Calculated properties

rev-vdW-DF2 predicts that the reaction Mo(CH2CHCH2)Cp(CO)2* → Mo(CH2CHCH2)(CO)2* + (Cp)* on Mo(321) precovered with 10.8 H per nm² (1.67 nm² cell) (remark: this method missed its lab check on clean surfaces' barriers; the barrier may be too high, as the path starts above the reactants' lowest state) has a transition-state energy relative to the gas-phase reactant of -2.62 eV.

RPBE//rev-vdW-DF2 gives the Ru(acac)3* → Ru(CH3C(O)CHC(CH2)O)(acac)2* + H* step on ruthenium (0001) bearing 3.1 adsorbed C2H5 per nm² (1.59 nm² cell, acac: acetylacetonate) (remark: any barrier to entering the layer is left out) a transition-state energy relative to the gas-phase reactant of 2.60 eV.